## (101)-oriented alpha-cristobalite SiO2 with 4.9 Q3 Si-OH surface sites per nm², band of the Hf-N stretch of N bonded to two C and Hf (mixed with the rock of CH3 bonded to N; one mode per cell) at the reacting site before the step O-Hf(C5H5)(NMe2)2* → O-HfH(C5H5)(NMe2)* + MeN=CH2 (earlier: HfCp(NMe2)3 binds at O-H and loses NMe2 as HNMe2), 1.6 nm² cell
DFT-PBEsol results
remark: not checked against measurements; rough, from few k-points
in-plane IR intensity per cell (x + y): 20 km/mol

## P4mm PbTiO3(001) ferroelectric capacitor with SrO-terminated SrRuO3(001) top and bottom electrodes in short circuit, 17 cation planes thick, ending in TiO2, cubic perovskite SrRuO3 strained to fit the film, abrupt single-domain model, with Zr in place of all the outermost cations at its top interface, polarized away from the top interface
r2SCAN+rVV10 results
remark: not checked against measurements; carriers spilled into the film in r2SCAN+rVV10, so barriers and fields reflect a pinned band edge, not the interface
normalized out-of-plane polarization P/P_bulk in the middle of the film: 74 %

## the reaction Al(N(CH3)2)2* + NiCl2* → Al(N(CH3)2)2Cl* + NiCl* on Al/Ni-terminated NiAl(110)
rev-vdW-DF2 results
r(Ni···Cl) of the scissile bond in the transition structure: 2.54 Å
aluminum-chlorine distance in the activated complex (bond being formed): 2.92 Å
absolute value of the transition-state imaginary frequency, frozen slab: 65 cm^-1
net atomic Bader charges summed over the adsorbate in the transition state: -1.09 e
zero-point energy correction to the forward activation energy: 0.02 eV

## β-Si3N4 (P6_3/m, No. 176), substitutional phosphorus on the nitrogen site (P_N), on the N site with 3 Si neighbours at a mean 1.74 Å, net spin 1 μB at charge +1 and 0 μB at charge 0, in a metastable form at charge +1
DFT (r2SCAN) results
remark: one charge is never the lowest (negative U); such values missed their lab check
Franck–Condon shift d_FC in charge state 0, from the geometry of charge state +1: 1.05 eV

## bcc Mo symmetric tilt Σ9 (221)/[1-10] GB with Zr solute, substituting for Mo 3.2 Å from the boundary plane, one solute atom per 0.89 nm²
DFT (r2SCAN) results
remark: this method missed its lab check
E_seg relative to a substitutional site in bulk Mo (negative if bound): -0.09 eV

## gas-phase reaction Ru(C6H6)(C4H6) → Ru(C4H6) + C6H6, C4H6: butadiene
a collision-limit estimate on ωB97M-V//PBE0-D3(BJ) results
remark: not checked against measurements; unsure, as CCSD(T) disagrees
log10 of an upper bound on the high-pressure rate constant in s⁻¹ at 200 °C: -13.5
log10 of an upper bound on the high-pressure rate constant in s⁻¹ at 300 °C: -7.9
log10 of an upper bound on the high-pressure rate constant in s⁻¹ at 400 °C: -4.0

## P21/c monoclinic phase of HfO2 with Si dopants occupying 12.5% of cation sites, stress-free, one quasi-random Hf28Si4O64 cell
hybrid DFT (HSE06) results
remark: not checked against measurements; the monoclinic phase is strongly distorted
calculated E_gap (counting any defect levels): 5.90 eV

## polar orthorhombic (Pca21) HfO2 with Mg on 3.12% of the cation sites and compensating vacancies on 1.56% of the O sites, (001) film at 0% biaxial strain, one quasi-random Hf31MgO63 cell
DFT-PBEsol results
remark: not checked against measurements
one third of the trace of the static dielectric tensor at fixed strain: 22.0
κ along the surface normal of the film (static, fixed strain): 22.5
direction-averaged optical permittivity: 5.06
static dielectric tensor component ε_11 at fixed strain, with 1 along the long axis a: 19.6
static dielectric tensor component ε_22 at constant strain: 23.9
ε_33^S (static, polar axis c): 22.5

## O vacancy with added H near the amorphous HfO2/amorphous InGaZn4O7 interface, 0.2 Å into the amorphous HfO2 from interface 1
hybrid DFT (HSE06) results
remark: one site in one model; one charge is only metastable; the passivant doesn't stay bonded at the defect; includes a wider rearrangement of the stack; this method missed its lab check
ε(+3/+1) − E_VBM, a-InGaZn4O7: 3.40 eV

## Ru(chd)(CO)3 adsorbed on Ru(10-11), chd: 1,3-cyclohexadiene
rev-vdW-DF2 results
remark: some starts fell apart, so it may be short-lived
r(C–H) within the adsorbate: 1.17 Å
longest C-O bond length in the adsorbate: 1.31 Å

## breakup of the free negative ion CrO2I2⁻ into CrOI2 and O⁻ fragments
ωB97M-V//ωB97X-D3(BJ) results
remark: not checked against measurements; unsure, as CCSD(T) disagrees; the double hybrid and the other functionals disagree
dissociation energy D_0: 6.37 eV

## scandium-doped GaN, rocksalt phase, doping level 25% of cation sites, stress-free, one quasi-random Ga36Sc12N48 cell
r2SCAN+rVV10 results
cell length a: 4.289 Å

## low-density a-InGaZnO4 (ρ = 5.24 g/cm³), Zn atom (neighbours O at 1.87, 1.95 and 1.96 Å; nearest metal Ga at 3.10 Å), defect-free, quenched sample 3
LAK ΔSCF on r2SCAN geometries results
remark: not checked against measurements; a learned potential made the glass
core-electron binding energy shift ΔCEBE of Zn 2p from the Zn mean in the defect-free film: 0.83 eV

## InP, defect pair of a phosphorus vacancy and interstitial hydrogen (V_P–H_i), in its lowest form at each charge
DFT (r2SCAN) results
algebraically smallest eigenvalue of P_ij, the elastic dipole tensor, in the 0 charge state (positive if the crystal expands): -10.7 eV
intermediate eigenvalue of the elastic dipole tensor in charge state 0 (positive for lattice expansion): -8.3 eV
P_1 in the 0 charge state (elastic dipole principal values ordered P_1 ≥ P_2 ≥ P_3, positive for dilatation of the crystal): -0.1 eV

## Ta in place of one Al atom 2.8 Å below the Al-terminated RuAl(100) surface
r2SCAN+rVV10 on rescaled rev-vdW-DF2 geometries results
remark: the same calculation in rev-vdW-DF2 missed its lab check on pure metals
substitutional formation energy E_form (Ta supplied by solid tantalum, Al removed to solid aluminum): -0.29 eV
impurity segregation energy, E(this site) − E(same site type 5.8 Å deep): 0.27 eV

## the reaction C2H6* → C2H5* + H* on Si-terminated CoSi2(111)
rev-vdW-DF2 results
r(C···H) of the scissile bond in the transition structure: 1.46 Å
absolute value of the transition-state imaginary frequency, frozen slab: 1222 cm^-1
net atomic Bader charges summed over the adsorbate in the transition state: -0.28 e
zero-point energy correction to the forward activation energy: -0.15 eV